Relaxed structures from a DFT study of atomic O adsorbed on Si-terminated Mo3Si(110) precovered with 17.7 O per nm²

They can include metastable forms and reference structures, such as a clean host or a free molecule. Learned potentials proposed many of the starting structures, and made any amorphous part.

A slab (Mo48O25Si24), relaxed in rev-vdW-DF2 with the first 32 atoms held:
97
Lattice="11.9807 0 0 -3.9936 11.2955 0 0 0 22.5" pbc="T T F"
Si 5.99 0 6
Si 9.984 1.412 6
Si 1.997 2.824 6
Si 5.99 4.236 6
Si -1.997 5.648 6
Si 1.997 7.06 6
Si 5.99 8.472 6
Si -1.997 9.884 6
Mo 0.499 0.706 6.865
Mo 3.494 0.706 6.865
Mo -0.499 3.53 6.865
Mo 8.486 3.53 6.865
Mo 4.493 6.354 6.865
Mo 7.488 6.354 6.865
Mo 0.499 9.178 6.865
Mo 3.494 9.178 6.865
Mo 7.987 0.706 7.729
Mo 5.99 2.118 7.729
Mo 3.994 3.53 7.729
Mo 1.997 4.942 7.729
Mo 0 6.354 7.729
Mo -1.997 7.766 7.729
Mo 7.987 9.178 7.729
Mo 5.99 10.589 7.729
Mo 1.498 2.118 8.594
Mo 10.483 2.118 8.594
Mo 6.489 4.942 8.594
Mo 9.485 4.942 8.594
Mo 2.496 7.766 8.594
Mo 5.491 7.766 8.594
Mo -1.498 10.589 8.594
Mo 1.498 10.589 8.594
Si 4.021 9.906 9.329
Si 4.008 1.394 9.438
Si 8.006 2.841 9.432
Si -0.015 4.317 9.387
Si 3.98 5.58 9.427
Si 0.013 8.521 9.429
Si 7.987 11.239 9.417
Si 7.947 7.069 9.474
Mo 5.503 3.47 10.35
Mo -1.499 6.486 10.299
Mo 9.443 0.634 10.36
Mo 6.606 0.692 10.423
Mo 2.486 3.557 10.359
Mo 1.409 6.257 10.434
Mo -2.573 9.185 10.388
Mo 6.457 9.23 10.443
Mo 0.006 2.107 10.933
Mo 3.94 7.693 10.914
Mo 2.05 9.15 11.05
Mo 10.061 3.584 11.169
Mo 2.029 0.666 11.305
Mo 0.013 10.64 11.331
Mo 7.976 5.032 11.383
Mo 5.948 6.313 11.352
Mo 4.424 1.995 12.038
Mo 7.812 2.278 12.007
O 1.165 3.486 12.039
Mo -0.212 7.899 12.044
O 3.006 10.574 12.012
Mo 7.41 10.991 12.041
Mo 3.342 5.209 12.073
O 4.97 9.073 12.083
Mo 8.291 7.761 12.169
Mo 4.695 11.053 12.744
Si -1.726 5.971 12.75
O -0.843 4.575 12.859
O 4.974 0.328 13.001
Si 5.739 3.886 12.992
O 1.649 8.56 12.983
Si -2.245 9.651 13.03
O 2.707 1.684 13.123
O 9.544 2.843 13.085
O 7.356 3.981 13.13
O -0.617 9.645 13.14
O -2.815 11.173 13.142
O 5.122 5.382 13.181
O 8.692 5.968 13.196
O 6.499 7.464 13.187
Si 10.996 2.061 13.288
Mo 0.94 5.469 13.28
Si 1.693 2.861 13.509
Si 2.602 7.33 13.563
O 10.51 0.547 13.673
O 7.481 1.159 13.699
O -0.639 6.814 13.72
Si 5.306 8.462 13.663
O 2.494 4.245 13.897
O 8.847 8.613 13.902
O 5.233 2.605 13.965
Si 5.885 0.962 14.303
O 0.287 2.523 14.292
O 4.005 7.723 14.289
O 5.37 9.912 14.329
O 1.657 6.567 14.678
O 5.706 0.397 15.71

A slab (Mo48O25Si24), relaxed in rev-vdW-DF2 with the first 32 atoms held:
97
Lattice="11.9807 0 0 -3.9936 11.2955 0 0 0 22.5" pbc="T T F"
Si 5.99 0 6
Si 9.984 1.412 6
Si 1.997 2.824 6
Si 5.99 4.236 6
Si -1.997 5.648 6
Si 1.997 7.06 6
Si 5.99 8.472 6
Si -1.997 9.884 6
Mo 0.499 0.706 6.865
Mo 3.494 0.706 6.865
Mo -0.499 3.53 6.865
Mo 8.486 3.53 6.865
Mo 4.493 6.354 6.865
Mo 7.488 6.354 6.865
Mo 0.499 9.178 6.865
Mo 3.494 9.178 6.865
Mo 7.987 0.706 7.729
Mo 5.99 2.118 7.729
Mo 3.994 3.53 7.729
Mo 1.997 4.942 7.729
Mo 0 6.354 7.729
Mo -1.997 7.766 7.729
Mo 7.987 9.178 7.729
Mo 5.99 10.589 7.729
Mo 1.498 2.118 8.594
Mo 10.483 2.118 8.594
Mo 6.489 4.942 8.594
Mo 9.485 4.942 8.594
Mo 2.496 7.766 8.594
Mo 5.491 7.766 8.594
Mo -1.498 10.589 8.594
Mo 1.498 10.589 8.594
Si 4.006 9.917 9.323
Si 7.987 2.839 9.425
Si -0.01 4.287 9.377
Si 8.001 7.048 9.444
Si -0.021 8.518 9.429
Si 7.984 11.241 9.444
Si 3.981 1.41 9.481
Si 3.948 5.585 9.467
Mo -1.444 6.464 10.335
Mo 6.507 9.222 10.319
Mo 6.546 0.731 10.427
Mo 9.437 0.656 10.377
Mo 5.45 3.527 10.378
Mo 1.467 6.266 10.44
Mo -2.582 9.165 10.404
Mo 2.484 3.59 10.467
Mo -0.06 2.058 10.944
Mo 3.995 7.753 10.929
Mo 1.965 9.139 11.034
Mo 5.972 6.37 11.081
Mo 10.011 3.596 11.17
Mo 7.984 5.023 11.296
Mo -0.051 10.647 11.329
Mo 1.876 0.629 11.357
Mo 7.677 2.381 12.011
O 2.861 10.577 11.999
Mo 4.292 2.132 12.086
O 1.078 3.419 12.07
Mo 8.303 7.68 12.139
Mo -0.232 7.965 12.065
O 5.231 9.37 12.1
Mo 3.617 5.261 12.255
Mo 7.157 10.544 12.355
Mo 4.474 11.282 12.633
O -0.911 4.571 12.753
Mo 0.952 5.394 12.754
O 4.833 0.376 12.917
Si -1.657 6.045 12.917
O 6.395 7.181 12.994
O 1.529 8.676 13.046
O 2.526 1.657 13.144
O 9.417 2.901 13.054
O 7.145 4.081 13.1
Si -2.305 9.562 13.113
Si 10.75 1.889 13.224
O 8.734 5.878 13.172
Si 2.936 7.835 13.221
O -0.69 9.701 13.177
O -3.01 11.049 13.167
Si 5.551 3.955 13.343
Si 1.439 2.767 13.636
Si 5.635 8.501 13.582
O 7.293 1.268 13.675
O 2.449 6.357 13.687
O 10.021 0.538 13.789
O -0.388 6.725 13.788
O 4.736 5.198 13.933
O -2.936 8.338 13.951
O 5.102 2.521 14.085
O 6.7 9.554 14.121
O 1.948 4.151 14.225
O 4.137 8.382 14.244
Si 5.73 0.897 14.279
O 0.005 2.276 14.253
O 5.646 0.126 15.592

A slab (Mo48O25Si24), relaxed in rev-vdW-DF2 with the first 32 atoms held:
97
Lattice="11.9807 0 0 -3.9936 11.2955 0 0 0 22.5" pbc="T T F"
Si 5.99 0 6
Si 9.984 1.412 6
Si 1.997 2.824 6
Si 5.99 4.236 6
Si -1.997 5.648 6
Si 1.997 7.06 6
Si 5.99 8.472 6
Si -1.997 9.884 6
Mo 0.499 0.706 6.865
Mo 3.494 0.706 6.865
Mo -0.499 3.53 6.865
Mo 8.486 3.53 6.865
Mo 4.493 6.354 6.865
Mo 7.488 6.354 6.865
Mo 0.499 9.178 6.865
Mo 3.494 9.178 6.865
Mo 7.987 0.706 7.729
Mo 5.99 2.118 7.729
Mo 3.994 3.53 7.729
Mo 1.997 4.942 7.729
Mo 0 6.354 7.729
Mo -1.997 7.766 7.729
Mo 7.987 9.178 7.729
Mo 5.99 10.589 7.729
Mo 1.498 2.118 8.594
Mo 10.483 2.118 8.594
Mo 6.489 4.942 8.594
Mo 9.485 4.942 8.594
Mo 2.496 7.766 8.594
Mo 5.491 7.766 8.594
Mo -1.498 10.589 8.594
Mo 1.498 10.589 8.594
Si 4.006 9.896 9.313
Si 7.968 2.84 9.418
Si 0.009 4.304 9.395
Si 3.963 5.584 9.395
Si 8.003 7.068 9.441
Si 0.002 8.493 9.438
Si 3.985 1.399 9.469
Si -3.978 11.275 9.483
Mo 9.42 0.637 10.358
Mo 6.578 0.706 10.424
Mo 5.492 3.497 10.38
Mo 2.498 3.561 10.405
Mo -1.453 6.406 10.36
Mo -2.55 9.138 10.407
Mo 6.482 9.295 10.423
Mo 1.431 6.232 10.473
Mo 3.945 7.687 10.908
Mo 0.028 2.185 10.984
Mo 9.962 3.511 10.981
Mo 6.053 6.402 11.098
Mo 2.026 9.151 11.058
Mo 7.954 5.027 11.314
Mo 0 10.608 11.339
Mo 1.95 0.658 11.382
Mo 7.645 2.363 12.001
Mo 3.6 5.346 12.025
O 4.999 9.084 12
O 2.979 10.573 12.005
Mo 4.417 2.001 12.051
Mo -0.2 7.827 12.053
O 1.254 3.536 12.197
Mo 8.377 7.644 12.156
Mo 7.342 10.933 12.156
Mo 4.714 11.135 12.625
Si -1.532 5.652 12.806
O 9.365 3.097 12.946
O 4.914 0.286 12.973
O 1.676 8.514 12.975
O 7.094 4.115 13.094
O 8.846 5.858 13.124
O 6.481 7.215 13.064
Si -2.247 9.575 13.067
O -0.612 9.584 13.136
O 2.686 1.661 13.153
O -2.843 11.084 13.214
Si 10.867 2.393 13.282
Si 5.486 3.979 13.268
O 10.236 0.864 13.514
O -0.672 4.39 13.521
Mo 1.136 5.423 13.531
Si 2.857 7.453 13.521
Si 5.565 8.486 13.505
O 7.454 1.178 13.65
Si 1.591 2.724 13.678
O -0.498 6.721 13.701
O 4.539 5.143 13.841
O 8.921 8.455 13.909
O 6.277 9.883 13.865
O 5.201 2.493 14.009
Si 5.879 0.873 14.265
O 0.196 2.179 14.305
O 4.163 8.153 14.274
O 2.065 4.024 14.52
O 1.984 6.638 14.683
O 5.781 0.206 15.636

A slab (Mo48O25Si24), relaxed in rev-vdW-DF2 with the first 32 atoms held:
97
Lattice="11.9807 0 0 -3.9936 11.2955 0 0 0 22.5" pbc="T T F"
Si 5.99 0 6
Si 9.984 1.412 6
Si 1.997 2.824 6
Si 5.99 4.236 6
Si -1.997 5.648 6
Si 1.997 7.06 6
Si 5.99 8.472 6
Si -1.997 9.884 6
Mo 0.499 0.706 6.865
Mo 3.494 0.706 6.865
Mo -0.499 3.53 6.865
Mo 8.486 3.53 6.865
Mo 4.493 6.354 6.865
Mo 7.488 6.354 6.865
Mo 0.499 9.178 6.865
Mo 3.494 9.178 6.865
Mo 7.987 0.706 7.729
Mo 5.99 2.118 7.729
Mo 3.994 3.53 7.729
Mo 1.997 4.942 7.729
Mo 0 6.354 7.729
Mo -1.997 7.766 7.729
Mo 7.987 9.178 7.729
Mo 5.99 10.589 7.729
Mo 1.498 2.118 8.594
Mo 10.483 2.118 8.594
Mo 6.489 4.942 8.594
Mo 9.485 4.942 8.594
Mo 2.496 7.766 8.594
Mo 5.491 7.766 8.594
Mo -1.498 10.589 8.594
Mo 1.498 10.589 8.594
Si 4.004 9.911 9.31
Si 7.986 2.842 9.42
Si -0.008 4.287 9.373
Si 7.996 7.055 9.45
Si -0.022 8.513 9.425
Si 3.977 1.409 9.489
Si 3.952 5.566 9.466
Si 7.981 11.235 9.462
Mo -1.446 6.465 10.334
Mo 6.547 0.722 10.422
Mo 9.437 0.661 10.365
Mo 5.464 3.518 10.38
Mo 1.475 6.263 10.44
Mo -2.58 9.166 10.412
Mo 6.47 9.236 10.373
Mo 2.497 3.576 10.464
Mo 3.981 7.726 10.929
Mo -0.045 2.067 10.951
Mo 1.962 9.143 11.03
Mo 5.972 6.357 11.087
Mo 10.01 3.597 11.156
Mo 7.985 5.02 11.307
Mo -0.043 10.64 11.336
Mo 1.882 0.623 11.396
Mo 7.677 2.359 12
O 5.069 9.205 12.025
O 2.887 10.574 11.975
Mo 4.33 2.114 12.092
O 1.097 3.421 12.067
Mo 8.316 7.679 12.145
Mo -0.227 7.958 12.064
Mo 7.263 10.731 12.236
Mo 3.617 5.245 12.274
Mo 4.556 11.229 12.572
O -0.898 4.564 12.744
Mo 0.959 5.401 12.747
O 4.857 0.355 12.921
Si -1.651 6.035 12.904
O 9.412 2.923 13.044
O 6.413 7.163 12.994
O 1.547 8.682 13.046
O 7.159 4.067 13.095
Si -2.296 9.567 13.144
O 2.561 1.668 13.151
Si 10.775 1.971 13.239
O 8.74 5.875 13.171
Si 2.946 7.834 13.243
O -0.675 9.675 13.18
O -2.933 11.067 13.247
Si 5.568 3.942 13.358
Si 5.633 8.506 13.509
Si 1.478 2.78 13.634
O 10.097 0.574 13.719
O 7.362 1.221 13.66
O 2.447 6.36 13.697
O -0.389 6.721 13.784
O 4.754 5.184 13.947
O 6.693 9.605 13.938
O 9.03 8.338 13.954
O 5.158 2.492 14.088
O 2.027 4.16 14.192
O 4.165 8.364 14.248
Si 5.8 0.863 14.264
O 0.035 2.337 14.269
O 5.707 0.092 15.578

A slab (Mo48O24Si24), relaxed in rev-vdW-DF2 with the first 32 atoms held:
96
Lattice="11.9807 0 0 -3.9936 11.2955 0 0 0 22.5" pbc="T T F"
Si 5.99 0 6
Si 9.984 1.412 6
Si 1.997 2.824 6
Si 5.99 4.236 6
Si -1.997 5.648 6
Si 1.997 7.06 6
Si 5.99 8.472 6
Si -1.997 9.884 6
Mo 0.499 0.706 6.865
Mo 3.494 0.706 6.865
Mo -0.499 3.53 6.865
Mo 8.486 3.53 6.865
Mo 4.493 6.354 6.865
Mo 7.488 6.354 6.865
Mo 0.499 9.178 6.865
Mo 3.494 9.178 6.865
Mo 7.987 0.706 7.729
Mo 5.99 2.118 7.729
Mo 3.994 3.53 7.729
Mo 1.997 4.942 7.729
Mo 0 6.354 7.729
Mo -1.997 7.766 7.729
Mo 7.987 9.178 7.729
Mo 5.99 10.589 7.729
Mo 1.498 2.118 8.594
Mo 10.483 2.118 8.594
Mo 6.489 4.942 8.594
Mo 9.485 4.942 8.594
Mo 2.496 7.766 8.594
Mo 5.491 7.766 8.594
Mo -1.498 10.589 8.594
Mo 1.498 10.589 8.594
Si 4.012 9.893 9.344
Si 7.982 2.845 9.419
Si -0.012 4.288 9.36
Si -0.009 8.516 9.435
Si -3.977 11.247 9.435
Si 3.989 1.418 9.482
Si 3.967 5.583 9.494
Si 8.013 7.041 9.458
Mo -1.435 6.454 10.341
Mo 6.473 9.245 10.316
Mo 9.414 0.638 10.361
Mo 6.545 0.743 10.405
Mo 5.484 3.526 10.402
Mo 1.484 6.263 10.413
Mo -2.553 9.158 10.401
Mo 2.519 3.583 10.455
Mo -0.041 2.079 10.912
Mo 4.008 7.755 10.971
Mo 1.984 9.154 11.026
Mo 6.001 6.385 11.104
Mo 10 3.581 11.162
Mo 1.929 0.635 11.364
Mo 7.994 5.004 11.367
Mo -0.044 10.649 11.355
O 2.85 10.652 11.941
Mo 7.688 2.315 11.999
O 1.097 3.414 12.027
Mo 7.312 10.751 12.039
Mo 4.374 2.096 12.103
Mo 8.32 7.685 12.148
Mo -0.248 7.958 12.064
Mo 3.582 5.174 12.31
Mo 4.651 10.977 12.503
Mo 0.935 5.408 12.68
O -0.91 4.534 12.765
Si -1.648 6.014 12.894
O 4.838 0.33 12.954
O 9.426 2.873 13.042
O 1.517 8.721 13.029
O 2.589 1.653 13.127
O 7.208 4.029 13.129
O 6.506 7.086 13.06
Si 5.308 8.216 13.132
Si -2.328 9.59 13.129
Si 10.824 1.981 13.215
O 8.75 5.898 13.206
O -0.708 9.655 13.199
O -2.949 11.097 13.174
Si 2.894 7.856 13.257
Si 5.608 3.933 13.369
O 6.066 9.641 13.379
O 10.224 0.53 13.601
O 7.435 1.059 13.594
Si 1.522 2.785 13.585
O 2.388 6.367 13.646
O -0.404 6.722 13.776
O 4.781 5.163 13.962
O 8.839 8.477 13.962
O 5.248 2.453 14.073
O 2.165 4.155 14.07
Si 5.868 0.804 14.243
O 0.084 2.369 14.248
O 4.104 8.259 14.302
O 5.77 0.069 15.579
